Ca2Al4SeS7 [Pm]; hybrid DFT (HSE06) (remark: doubtful: it includes the strain energy of another functional's geometry); formation energy referenced to the Cccm phases of CaAl2Se4 and CaAl2S4: 4.430 meV/atom
half-Heusler TiRhBi; PET-OMat-S (machine-learned potential); lowest zone-center optical phonon frequency (negative if imaginary): 171.5 cm-1; orientation-averaged phonon thermal conductivity at 300 K: 11.88 W m-1 K-1; average lattice thermal conductivity of the isotopically pure crystal at 300 K: 11.98 W m-1 K-1